{"formula": "TaNi", "sg": "P4/mmm", "xc": "HSEsol", "DOS near E_F (about ±0.4 eV) [states/eV per atom]": 0.727}
{"formula": "FeIr4ZnGa2", "sg": "P4/mmm", "xc": "r²SCAN", "remark": "doubtful: the average over energy may be far from the value at the Fermi level itself, and can even change the other way", "DOS near E_F (about ±0.4 eV) [states/eV per atom]": 0.202, "spin polarisation in the vicinity of the Fermi level [%]": 13.24}
{"formula": "MgSc4In3", "sg": "Pmma", "case": "Ta_Sc (site 2 of 2), 1 in 16", "xc": "r²SCAN", "DOS near E_F (about ±0.4 eV) [states/eV per atom]": 0.741}
{"formula": "La4RhPd", "sg": "P4/mcc", "case": "neutral Pd vacancy, 24-atom cell", "xc": "HSE06", "DOS near E_F (about ±0.4 eV) [states/eV per atom]": 1.006}